Simulation summary

| Crystal | Symmetry | Functional | Result |
|---|---|---|---|
| monoclinic Nb$_2$Ta$_2$C$_3$ | #12 | r²SCAN | mean Bader charge on tantalum atoms 1.66 e; mean Bader charge on niobium atoms 1.27 e; mean Bader charge on carbon atoms -1.95 e |
| hexagonal Pd$_6$La$_2$P$_3$ | #189 | r²SCAN | plasma energy 2.80 eV; r.m.s. Fermi speed 3.79 ×10⁵ m/s; ρ$_{0λ}$ product 25.4 ×10⁻¹⁶ Ω m²; ω$_p$,min 2.65 eV; maximum Drude plasma frequency 3.09 eV; resistivity × MFP along the best axis 20.4 ×10⁻¹⁶ Ω m² |
| trigonal MoWTeSe$_3$ | #156 | r2SCAN+rVV10 | m$_h$* (ab plane) 0.61 m₀ |
| Sc4CoCu2Al | R-3m | r²SCAN | electron occupation of the 3d subshell per scandium atom 1.9; occupied Sc 3d band centre relative to E$_F$ -1.80 eV; electron occupation of the 3d subshell per cobalt atom 7.9; occupied Co 3d band centre relative to E$_F$ -1.86 eV; electron occupation of the 3d subshell per copper atom 9.7; occupied Cu 3d band centre relative to E$_F$ -3.27 eV |
| monoclinic Sn$_2$Au$_5$Sr$_2$ | #12 | r²SCAN | hyperbolic bandwidth 0.00 eV; mean ε2 over 800–2500 nm (interband only, no Drude term) 38 |
| tetragonal Pd$_2$IrHf | #123 | r²SCAN | electron occupation of the 5d subshell per hafnium atom 2.9; occupied Hf 5d band centre relative to E$_F$ -3.15 eV; electron occupation of the 5d subshell per iridium atom 8.1; occupied Ir 5d band centre relative to E$_F$ -2.50 eV; electron occupation of the 4d subshell per palladium atom 9.2; occupied Pd 4d band centre relative to E$_F$ -3.32 eV |
| C5H4N2O4Zn | P21/c | r2SCAN+rVV10 shifted to the HSE06 gap | refractive index approximately perpendicular to (001) at a wavelength of 589 nm 1.61; n(589 nm) at 3° from the a axis 1.75; n$_b$(589 nm) 1.81 |
| tetragonal SnGa$_4$Au$_3$Ca$_2$ | #115 | r²SCAN | nearest-neighbour Au–Ga distance 2.48 Å; nearest-neighbour Ga–Sn distance 2.73 Å; nearest-neighbour Ca–Au distance 3.28 Å |